{"compound": "C₁₁H₇N₅", "space_group": "Cc", "method": "r²SCAN+rVV10 shifted to the HSE06 gap", "photon energy at which the direct absorption coefficient reaches 1 μm⁻¹ [eV]": 3.78, "calculated offset of the absorption onset above the band gap [eV]": 0.07, "photon energy at which the direct absorption coefficient reaches 10 μm⁻¹ [eV]": 3.79, "α_dir(589 nm) [per μm]": 0.00, "ideal solar cell efficiency for a 0.5 μm thick absorber with direct absorption only [%]": 0.3}
{"compound": "BaSrMgSi₂O₇", "space_group": "P2₁", "method": "r²SCAN shifted to the HSE06 gap", "photon energy at which the direct absorption coefficient reaches 1 μm⁻¹ [eV]": 6.82, "calculated offset of the absorption onset above the band gap [eV]": 0.52, "photon energy at which the direct absorption coefficient reaches 10 μm⁻¹ [eV]": 7.56, "α_dir(589 nm) [per μm]": 0.00, "ideal solar cell efficiency for a 0.5 μm thick absorber with direct absorption only [%]": 0.0}